{"compound": "BaCaTi2O6", "space_group": "P4/mmm", "method": "PBE", "volume [Å³ per atom]": 12.4}